Calculated properties

According to hybrid DFT (HSE06), ordered EuGe0.75Si0.25 (No. 25) has a calculated bandgap energy of 0.00 eV.
At the DFT (r2SCAN) level, Fe3Ni3Si2 (No. 47) shows a calculated bandgap energy of 0.00 eV.
At the hybrid DFT (HSE06) level, Na3CeY2Se6 (No. 12) shows a calculated bandgap energy of 2.74 eV.
According to GW (G0W0 from r2SCAN), NdP3O9 (No. 20) (remark: 4f levels left out) has a calculated bandgap energy of 9.08 eV.
According to hybrid DFT (HSE06), LiHoW2O8 (P2/c) (remark: 4f levels left out) has a calculated bandgap energy of 5.10 eV.
At the hybrid DFT (HSE06) level, Ba2Gd(BO3)2Cl (No. 11) shows a calculated bandgap energy of 5.75 eV.
According to hybrid DFT (HSE06), Gd2NpN4 (No. 55) has a calculated bandgap energy of 2.19 eV.
According to hybrid DFT (HSE06), CsPbDyI6 (No. 149) (remark: 4f levels left out) has a calculated bandgap energy of 4.00 eV.
At the hybrid DFT (HSE06) level, SnNb2O6 (No. 146) shows a calculated bandgap energy of 3.23 eV. Experiment gives SnNb2O6 (C2/c) an optical gap of 2.3 eV (powder, diffuse reflectance).
According to hybrid DFT (HSE06), La3Si2O (No. 15) has a calculated bandgap energy of 0.00 eV.
At the hybrid DFT (HSE06) level, CsRb3W2S8 (No. 164) shows a calculated bandgap energy of 2.88 eV.
According to hybrid DFT (HSE06), Mg2Mn3ScS8 (C2/m) has a calculated bandgap energy of 0.05 eV.
At the r2SCAN+rVV10 level, SrAcAlS4 (No. 11) shows a calculated bandgap energy of 2.35 eV.
At the r2SCAN+rVV10 level, CH6Cl6N3Sb (P21/c) shows a calculated bandgap energy of 2.05 eV.
According to hybrid DFT (HSE06), C10H8Hg2N6S4 (No. 15) has a calculated bandgap energy of 3.90 eV.
At the hybrid DFT (HSE06) level, PbMg(BO3)2 (R-3) shows a calculated bandgap energy of 3.58 eV.
At the hybrid DFT (HSE06) level, C8H8N2O3 (No. 2) shows a calculated bandgap energy of 3.93 eV.
According to hybrid DFT (HSE06), C16H28O2S2Si4 (No. 2) has a calculated bandgap energy of 4.76 eV.
At the hybrid DFT (HSE06) level, Mg6Sn2Ge (P-3m1) shows a calculated bandgap energy of 0.32 eV.
According to DFT (r2SCAN), Zr2Si (No. 62) has a calculated bandgap energy of 0.00 eV. When Zr2Si (tetragonal, I4/mcm) is measured, the band gap is 0 eV (metallic, no gap).
According to hybrid DFT (HSE06), C12H16BrFN2Pd (No. 2) has a calculated bandgap energy of 4.42 eV.
According to hybrid DFT (HSE06), Bi2Se2Cl7 (No. 85) has a calculated bandgap energy of 2.19 eV.
At the hybrid DFT (HSE06) level, Rb2TlCu2F7 (No. 139) shows a calculated bandgap energy of 2.76 eV.
According to r2SCAN+rVV10, SrZnSnSe4 (No. 40) has a calculated bandgap energy of 2.11 eV. Experiment gives SrZnSnSe4 (orthorhombic) a band gap of 1.82 eV.